Computed values

crystal & case & functional & remark & average binding energy per F with μ_F = E(HF, g) − ½ E(H$_{2}$, g), negative if exothermic [eV] \\
\hline
layer of atomic F on the Ni-terminated δ-Ni2Si(100) surface & axes b < a < c, 9.6 F atoms/nm² & rev-vdW-DF2 & this method missed its lab check on pure metals; the clean slab may be magnetic; the layer reconstructs the surface, and other reconstructions may be lower; metastable, as a structure with another adatom moved lies lower & -0.65 \\
atomic F adlayer on the Al/Co-terminated CoAl(110) surface & 4.4 F atoms/nm² & r²SCAN+rVV10 on rescaled rev-vdW-DF2 geometries & the same calculation in rev-vdW-DF2 missed its lab check on pure metals; the slab may have a lower magnetic state & -1.26 \\